First-principles data

formula, case, theory, remark, "core-level O 1s binding energy (from the vacuum level of the adsorbate-free surface, calibrated to one measured line) [eV]", core-level O 1s binding-energy shift (relative to the substrate's own line) [eV]
"hydroxylated α-cristobalite SiO2(101) (single silanols, 4.9 OH/nm²)", "surface O atom (bonded to Si, and to Mo of the adsorbate; 0.3 Å below the adsorbate-free surface's top heavy atom) beside the adsorbed product of the step O-MoCl4* + AlMe3 → O-MoMeCl3* + AlMe2Cl (earlier: MoCl5 binds at O-H and loses Cl as HCl), adsorption density 0.61 nm⁻²", PBEsol ΔSCF on r2SCAN+rVV10 geometries, "its lab check passed, but had no case like this; the product may have lower forms", 538.39, 0.45